Calculated properties

Ag6O2ClBr (space group P4/mmm, no. 123) by revPBE (remark: doubtful) => DOS near EF (about ±0.2 eV) 0.140 states/eV per atom